Computed values

crystal  system  method  remark  relative c-axis expansion expected on cell optimization [%]  eigenstrain perpendicular to the c axis [%]  doping-induced linear strain coefficient β (ε = βN) [Å3]
hexagonal InN (P63mc) in which C substitutes for 1.39% of the In (dopant concentration 4.5×10²⁰ cm⁻³)  periodic array of neutral dopants, at the undoped r2SCAN lattice, site symmetry m  r2SCAN  not checked against measurements  -0.347  -0.092  -3.97